Computed values

When the band of the Si-H stretch of SiH bonded to Cl and two Si (one mode per cell) at the reacting site before the step Cl* + H* → HCl(g) (with both atoms from the first of two neighbouring top atoms that aren't dimerised (SiH-Cl and SiH-H); each site atom also has an outer H) on Si(001)-(2×1) surface terminated with hydrogen except at the reaction site (simulation cell of 2.4 nm²) is calculated with r2SCAN+rVV10, the harmonic frequency ω is 2163 cm-1, the 0→1 transition wavenumber (Morse oscillator estimate) is 2082 cm-1 and the ν̃_harm with H replaced by ²H is 1555 cm-1. When Bi_5 on graphene (lowest-energy structure lying parallel to the surface) is calculated with r2SCAN+rVV10 (remark: the program warned about an electronic state), the r_min(Bi-Bi) within the cluster is 2.82 Å, the shortest distance to a surface C atom is 3.67 Å, the net Bader charge of the cluster is 0.09 e, the Hirshfeld-partitioned net spin moment on the supported cluster is 1.0 Bohr magnetons and the E_adh, frozen free-cluster reference (positive = bound) is 0.85 eV. We ran HSE06 on r2SCAN geometries on a Zn atom (neighbours O at 1.97, 1.99, 2.08, 2.11 and 2.27 Å; H at 1.83 Å; nearest metal Zn at 3.12 Å; 1.83 Å from the defect) at interstitial H (charge 0; as H on metal; nearest metals Zn at 1.8 Å, Ga at 2.0 Å, Zn at 2.7 Å, In at 3.1 Å and Ga at 3.1 Å) in InGaZnO₄ (amorphous, quench rate = 270 K/ps) (remark: a learned potential made the glass; the structure isn't a minimum in HSE06; the isotropic part lacks core polarization; this form is never the stable one in HSE06) and found that its a_iso(⁶⁷Zn) is -44.9 MHz, its zinc-67 principal hyperfine parameter A of smallest magnitude is -32.0 MHz, its ⁶⁷Zn hyperfine principal value (intermediate in magnitude) is -45.6 MHz and its largest-magnitude principal value of the ⁶⁷Zn hyperfine tensor is -57.1 MHz. We ran LAK on MgAlSi [Pnma] (remark: not checked against measurements) and found that its resistivity–mean free path product for transport along a, constant-λ approximation is 42.3 ×10⁻¹⁶ Ω m², its ρ₀λ product along b (constant mean free path approximation) is 10.2 ×10⁻¹⁶ Ω m², its ρ₀λ product along c (constant mean free path approximation) is 13.4 ×10⁻¹⁶ Ω m² and its ρλ averaged over directions at constant λ is 15.2 ×10⁻¹⁶ Ω m². We ran B2GP-PLYP-D3(BJ)//ωB97X-D3(BJ) on the gas-phase dissociative electron attachment e⁻ + FeCl2(CO)2 → FeCl(CO)2⁻ + Cl (remark: not checked against measurements) and found that its thermodynamic threshold (T = 0 K) is 1.47 eV. We ran r²SCAN on an O atom (bonded to 3 Ga; 2.91 Å from the defect) at an O vacancy holding two H (charge 0; as two H on metals; the missing O was bonded to 3 Ga; nearest metals Ga at 2.0 Å, Ga at 2.0 Å, Ga at 2.5 Å, Ga at 3.2 Å and Ga at 3.6 Å) in non-crystalline In-Ga oxide of metal composition In:Ga = 1:5 (remark: such values missed their lab check; a learned potential made the glass) and found that its ¹⁷O quadrupole coupling C_Q (eQV_zz/h) is 4.76 MHz and its EFG asymmetry parameter η is 0.66. When the reaction [C4H9O3P]H* + HfI4 → [C4H9O3P]HfI3* + HI at a full inhibitor layer of butylphosphonic acid (bound by BuPO3H2 + OH* → PC4H10O3* + H2O; 3.4 per nm²), less one molecule per cell, on amorphous SiO₂ with 4.1 OH/nm² (supercell area of 1.45 nm²) is calculated with rev-vdW-DF2//r2SCAN+rVV10 (remark: not checked against measurements; from a constrained structure, not a true saddle; one patch of a glass that a learned potential made; the products lie above the transition state; the slab has a lower form), the ΔE‡ relative to the separated reactants is -1.37 eV. We ran r2SCAN+rVV10 on AlCl3 adsorbed on hydroxylated wurtzite ZnO(0001), with 5.6 bridging OH per nm² (coverage 0.92 per nm², intact) (remark: partly dissociated, with a bond stretched by over 18%; the slab has an unscreened polarization field; at best metastable, as a reacted form is lower in r2SCAN+rVV10; a bond of the surface opens) and found that its net QTAIM charge of the adsorbate is 0.16 e and its vacuum-level change caused by the adsorbate is 2.37 eV. When the reaction [C5H7N2]* + Mo(CO)6 → [C5H7N2]Mo(CO)5* + CO at a full inhibitor layer of 1,3-dimethylimidazol-2-ylidene (bound by IMe → C5H7N2* + ½ H2; 3.4 per nm²) on bare W(110) (1.48 nm² cell, gas at 10 Pa) is calculated with transition-state theory on rev-vdW-DF2//r2SCAN+rVV10 (remark: not checked against measurements; from a constrained structure, not a true saddle; with estimated vibrations), the decadic logarithm of the rate coefficient in s⁻¹ for reaction out of the adsorbed state at 250 °C is -24.0. We ran ωB97M-V//r2SCAN+rVV10 on BuPO3H2 adsorbed on 4H-SiC(0001), with one OH on each top Si atom (intact molecule, surface coverage 0.56 nm^-2) (remark: not checked against measurements; an idealized termination) and found that its ΔE_ads (negative means binding) is -1.07 eV. We ran r2SCAN ΔSCF on r2SCAN+rVV10 geometries on a Cl atom (bonded to Si; one of 4 alike) of intact adsorbed Si2Cl6 on clean (0001) face of Al₂O₃ in the alpha phase (adsorbate coverage of 0.73 per nm²) (remark: its lab check passed, but had no case like this; at best metastable, as a reacted form is lower) and found that its chlorine 2p3/2 ionisation energy referred to the adsorbate-free surface's vacuum level after calibration against a single measured line is 206.25 eV. When the gas-phase reaction ZnMe2(NMe3) → ZnMe2 + NMe3 is calculated with a collision-limit estimate on ωB97M(2)//PBE0-D3(BJ) (remark: not checked against measurements), the log10 of the upper limit to the high-pressure-limit rate constant (s⁻¹) at 200 °C is 12.6. We ran CCSD(T)//ωB97X-D3(BJ) on the gas-phase dissociative electron attachment e⁻ + AuCl2 → AuCl⁻ + Cl (remark: not checked against measurements) and found that its thermodynamic threshold (T = 0 K) is 0.20 eV. When interstitial N₂ in amorphous In-Zn-O (In:Zn = 1:1) (E_F = E_CBM, with respect to N₂(g), site bordering a void, geometry at charge 0: N₂ molecule, one N with d(N–Zn) = 2.22 Å, the other without metal bonds) is calculated with HSE (remark: a learned potential made the glass; not checked against measurements; without dispersion; one site in one model), the ΔE_f (charge 0) is 1.75 eV. We ran RPBE on r2SCAN geometries on Co on Ti's site in Ti2CN [I41/amd] (an ordered alloy) (remark: not checked against measurements) and found that its Co impurity formation energy, referenced to bulk Co and bulk Ti is 4.27 eV. We ran GGA-PBEsol on polar orthorhombic (Pca21) Hf0.25Zr0.75O2 with Ca on 3.12% of the cation sites and compensating vacancies on 1.56% of the O sites (stress-free, one quasi-random Zr24Hf7CaO63 cell, single domain, axis 1 the long one and 3 along the polarization as counted from fluorite) (remark: not checked against measurements) and found that its piezoelectric modulus d33 is -2.1 pm/V, its piezoelectric modulus d31 is -1.6 pm/V, its piezoelectric modulus d32 is -3.2 pm/V, its piezoelectric modulus d15 is -2.6 pm/V, its piezoelectric modulus d24 is 8.9 pm/V and its film piezoelectric modulus d33,f under substrate clamping, along c is -3.70 pm/V.